DFT results

| formula | method | remark | result |
|---|---|---|---|
| SiHF₃(ads) → SiF₃(ads) + H(ads) on Si-terminated NiSi₂(111) | r2SCAN+rVV10//rev-vdW-DF2 | not checked against measurements | reaction energy for separately adsorbed reactants and products -0.80 eV |
| the gas-phase reaction BiH2(SH) → BiH2 + SH | ωB97M-V//PBE0-D3(BJ) | not checked against measurements | bond dissociation enthalpy at 298 K 223.1 kJ/mol; Gibbs free energy change of the reaction at 298 K and 1 bar 183 kJ/mol; Gibbs free energy change of the reaction at 500 K and 1 bar 155 kJ/mol; Gibbs free energy change of the reaction at 700 K and 1 bar 128 kJ/mol |